According to DD-RSH-CAM, the Ni_{Ga} defect in GaAl3P4 (space group P-43m) (alloy with an ordered atomic arrangement) (remark: this method missed its lab check) has a maximum stable charge state of 0.00 e and a lowest stable defect charge state of -1 e.

According to HSE06, the P_{O} defect in YAG (YAG) (space group Ia-3d) (remark: a further charge may be stable; not checked against measurements) has a maximum stable charge state of 7 e.

At the DD-RSH-CAM level, the Au_{Zn} defect in MgZnO2 (space group Pmc21) (alloy with an ordered atomic arrangement) (remark: a charge may not be stable; this method missed its lab check) shows a maximum stable charge state of 3 e.

At the HSE06 level, Re on Cd's site in wurtzite CdSe (space group P63mc) (remark: a charge may not be stable) shows a maximum stable charge state of 3 e.

At the DD-RSH-CAM level, the Pd_{i} defect in InAl3As4 (space group P-43m) (alloy with an ordered atomic arrangement) (remark: a lower state may be missing; this method missed its lab check) shows a maximum stable charge state of 1 e and a lowest stable defect charge state of 0.00 e.

At the DD-RSH-CAM level, Ca on Al's site in Ga3AlP4 (space group P-43m) (an ordered alloy) (remark: a further charge may be stable; this method missed its lab check) shows a maximum stable charge state of 0.00 e and a lowest stable defect charge state of -1 e.

At the r2SCAN with HSE06 band edges level, Gd on Li's site in ferroelectric LiNbO3 (space group R3c) (remark: a further charge may be stable) shows a maximum stable charge state of 2 e and a lowest stable defect charge state of 1 e.

At the DD-RSH-CAM level, the Mg_{Sn} defect in inverse spinel zinc orthostannate (space group P4122) (remark: the carriers may be the host's own; a charge may not be stable) shows a maximum stable charge state of 2 e.

According to r2SCAN with HSE06 band edges, the Co_{Al} defect in luzonite Ga3AlAs4 (alloy with an ordered atomic arrangement) (remark: this method missed its lab check) has a maximum stable charge state of 0.00 e and a lowest stable defect charge state of -1 e.

At the DD-RSH-CAM level, the Ge_{Mg} defect in MgZn7Se8 (space group F-43m) (alloy with an ordered atomic arrangement) (remark: a further charge may be stable) shows a maximum stable charge state of 2 e and a lowest stable defect charge state of 0.00 e.

According to DD-RSH-CAM, C on Te's site in Bi3SbTe6 (space group R-3m) (an ordered alloy, on the 6c site with 3 Bi neighbours at a mean 3.07 Å) (remark: a lower state may be missing; a further charge may be stable; this method missed its lab check) has a maximum stable charge state of 0.00 e and a lowest stable defect charge state of -2 e.

According to r2SCAN+rVV10 with HSE06 band edges, a vanadium substitutional on Sb in stibnite antimony trisulfide (space group Pnma) (substitutional on Wyckoff letter c (multiplicity 4), sulfur coordination number 5, mean neighbour distance 2.70 Å) (remark: a further charge may be stable; this method missed its lab check) has a maximum stable charge state of 2 e.

According to r2SCAN+rVV10 with HSE06 band edges, K on Bi's site in rhombohedral Bi2Se3 (space group R-3m) (remark: a further charge may be stable; this method missed its lab check) has a maximum stable charge state of 0.00 e and a lowest stable defect charge state of -2 e.

According to r2SCAN with HSE06 band edges, the Nb_{Al} defect in CuAu-ordered GaAlAs2 (space group P-4m2) (alloy with an ordered atomic arrangement) (remark: a charge may not be stable) has a maximum stable charge state of 2 e.

At the HSE06 level, the Nb_{Al} defect in Al7BN8 (space group Cm) (atomically ordered alloy, substitution at the 4b Wyckoff site, 4 neighbouring N atoms, average site–N distance 1.90 Å) shows a maximum stable charge state of 2 e.

At the DD-RSH-CAM level, the Pd_{i} defect in fluorite calcium fluoride (remark: a lower state may be missing; a further charge may be stable; the carriers may be the host's own; a charge may not be stable; this method missed its lab check) shows a maximum stable charge state of 4 e.

At the HSE06 level, a single F atom adsorbed on a free-standing 2H-MoS2 monolayer at +2% biaxial strain shows a highest stable charge state of 1 e and a lowest thermodynamically stable charge state of -1 e.

According to r2SCAN+rVV10 with HSE06 band edges, the Cr_{i} defect in Ge4SeS3 (space group P-1) (alloy with an ordered atomic arrangement) (remark: a lower state may be missing; a charge may not be stable; a further charge may be stable) has a maximum stable charge state of 3 e.

According to DD-RSH-CAM, the Au_{i} defect in Al4Sb3As (space group P-43m) (alloy with an ordered atomic arrangement) (remark: a lower state may be missing; this method missed its lab check) has a maximum stable charge state of 1 e and a lowest stable defect charge state of -1 e.

At the HSE06 level, Pt on Al's site in ScAl7N8 (space group Cm) (an ordered alloy, on the 2a site with 4 N neighbours at a mean 1.91 Å) shows a maximum stable charge state of 2 e and a lowest stable defect charge state of -3 e.

According to r2SCAN with HSE06 band edges, Na on Ti's site in cubic SrTiO3 (space group Pm-3m) (remark: a charge may not be stable; a further charge may be stable) has a maximum stable charge state of 1 e.

At the HSE06 level, interstitial Li in Al2SbAs (space group P-4m2) (an ordered alloy) (remark: a lower state may be missing; this method missed its lab check) shows a maximum stable charge state of 1 e and a lowest stable defect charge state of 0.00 e.

According to DD-RSH-CAM, the Te_{As} defect in In3AlAs4 (space group P-43m) (alloy with an ordered atomic arrangement) (remark: this method missed its lab check) has a maximum stable charge state of 1 e and a lowest stable defect charge state of 0.00 e.

According to DD-RSH-CAM, Ce substituting for Pb in tetragonal PbTiO3 (space group P4mm) (remark: a further charge may be stable; not checked against measurements) has a maximum stable charge state of 2 e and a lowest stable defect charge state of 0.00 e.